Calculated properties

WC run on trigonal Zn2HgS2Se in P3m1, no. 156 (remark: doubtful: it includes the strain energy of another functional's geometry) finished: heat of formation = -0.5 eV/atom
DFT-PBEsol run on hexagonal MoTi2CN2 in P-6m2, no. 187, P-on-N substitution (P_{N}), on 1 of 8 sublattice sites finished: cell parameter a = 2.924 Å, lattice parameter c = 8.397 Å, mean dopant–neighbour distance over the 6 closest atoms = 2.316 Å, atomic volume change ΔΩ/Ω0 = 4.571 %
DFT-PBEsol run on CuAg3I4 in P-43m finished: orientationally averaged effective hole mass (harmonic average) = 0.382 m0, shear modulus (VRH average) = 8.08 GPa, Hill-averaged Young's modulus = 22.62 GPa, highest zone-center phonon frequency of the computed cell = 139.4 1/cm, mixing enthalpy with respect to F-43m CuI and F-43m AgI = 4.892 meV per atom, Poisson's ratio (Voigt–Reuss–Hill average) = 0.399
DFT-PBE run on trigonal Pd2Ba2LiNaH6 in P-3m1, no. 164 finished: orientationally averaged effective hole mass (harmonic average) = 0.570 m0, shear modulus (VRH average) = 13.16 GPa, Hill-averaged Young's modulus = 35.24 GPa, highest zone-center phonon frequency of the computed cell = 1450 1/cm, mixing enthalpy with respect to P63/mmc NaBaPdH3 and P63/mmc LiBaPdH3 = -0.073 meV per atom, Poisson's ratio (Voigt–Reuss–Hill average) = 0.339
HSE06@PBE run on GeSiO4 in I41md, (110) surface, 8.6 Å film finished: calculated bandgap energy = 4.9 eV
DFT-PBEsol run on cubic BN (boron nitride) in F-43m, no. 216, (110) facet, 9.0 Å thick (remark: doubtful: it includes the strain energy of another functional's geometry) finished: surface energy per unit area = 3.1 J m-2
DFT-r2SCAN run on ReMoW2SeS7, 2D slab (remark: doubtful) finished: E_vac − EF = 4.0 eV
DFT-PBEsol run on CsCl-type RbBr in Pm-3m, (110) surface, 11.5 Å film finished: calculated direct band gap = 3.612 eV [measured: bulk RbBr (rocksalt, Fm-3m): band gap = 7.4 eV]